- ordered Zn0.25Cd0.5Hg0.25Se (Pmm2, #25): DFT-PBEsol (remark: without LO-TO splitting) highest zone-center phonon frequency 206 cm⁻¹
- Na2BaP2 (I4/mmm, #139): vdW-DF3-opt2 volume 24.6 Å³ per atom
- TaZnAl2 (P4/mmm, #123): PET-OMAD-S (machine-learned potential) volume 15.1 Å³ per atom
- Ir2CuAl4 (R-3m, #166), +1.5% shear strain between [1-100] and [11-20]: PET-OMAD-S (machine-learned potential) lowest optical phonon at the zone centre (negative if imaginary) 64.27 cm⁻¹
- C54 titanium digermanide (Fddd, #70), -1.5% uniaxial strain along [001], other dimensions held: SCAN computed band gap 0.00 eV [observed: unstrained TiGe2 (Fddd): band gap = 0 eV (metallic, no gap)]
- SrCa2NAs (P4/mmm, #123): DFT-PBEsol elastic constant C33 137.4 GPa, elastic constant C44 40.52 GPa, Poisson's ratio (Hill average) 0.175, longitudinal speed of sound in a polycrystal 5.785 km/s, transverse speed of sound in a polycrystal 3.631 km/s, elastic Debye temperature 422.0 K
- Ir2Si (Fm-3m, #225): MACE-MPA-0 (machine-learned potential) formation energy -0.52 eV per atom
- InSn3C3N (Pm, #6): DFT (LDA) hole mass (harmonic mean over directions) 0.332 m_e
- CrPt4 (I4/m, #87): DFT-r2SCAN (remark: not the ground state) volume 15.0 Å³ per atom
- SrBiAs (Cmcm, #63): DFT-PBEsol lattice constant a 4.515 Å, lattice constant b 18.01 Å, lattice constant c 4.355 Å, density 6.971 g/cm³, mean distance to the nearest neighbour 2.994 Å
- calcium peroxide (Immm, #71), -2.25% biaxial strain in the (100) plane, other dimensions held: PET-OMat-S (machine-learned potential) energy relative to the unstrained cell 9.086 meV/atom, mean in-plane stress, positive in tension -5.235 GPa
- TaW2MoP4 (Pmm2, #25): DFT-PBEsol elastic Debye temperature 486.5 K